Computed values

At the DFT-r2SCAN level, the N_O defect in a-In-Ga-Zn-O with a cation ratio of In:Ga:Zn = 1:1:4 (Fermi level at the conduction-band minimum, relative to ½N2 and ½O2) (remark: a learned potential made the glass; not checked against measurements, and a related check on crystals missed; a single hole may be bound too weakly) shows a standard deviation over sites of the formation energy (charge 0) of 0.18 eV.
According to HSE06 (relaxed in HSE06), H_i in a-In-Ga-O (In:Ga = 3:1) (Fermi level at the conduction band edge, relative to ½H2) (remark: a learned potential made the glass; not checked against measurements) has a standard deviation over sites of the formation energy (charge +1) of 0.19 eV.